First-principles data

K3CuF6 [P21/c] was studied in HSE06, where its calculated direct gap E<sub>g</sub>^dir equals 4.37 eV.